First-principles data

A surface Zr atom (bonded to 6 O; 1.9 Å below the adsorbate-free surface's top heavy atom) beside reacted Ta(NMe2)5 (turned into C10H31N5Ta (with H from the slab, on O)) on hydroxylated monoclinic ZrO2(-111), with 4.5 bridging OH per nm² (coverage 0.75 per nm²) was studied in PBEsol ΔSCF on r²SCAN+rVV10 geometries (remark: its lab check passed, but had no case like this; its calibration, in a metal, may not carry over; other products may be lower; less sure for a transition metal in a compound), where its core-level Zr 3d5/2 binding energy (from the vacuum level of the adsorbate-free surface, calibrated to one measured line) equals 185.79 eV.